Simulation summary

HSE06 on r²SCAN geometries predicts that a Ga atom (bonded to 4 O at 1.85 to 1.93 Å) in a-InGaZnO$_{4}$ cooled at a rate of 3 × 10¹² K/s (defect-free, quenched sample 2) (remark: such values missed their lab check; a learned potential made the glass) has a ⁷¹Ga quadrupole coupling C_Q (eQV_zz/h) of 34.2 MHz.